Simulation summary

DFT (PBEsol) run on hexagonal P2SSc3 (space group P6_3/mmc) finished: resistivity at 300 K = 16.4 μΩ cm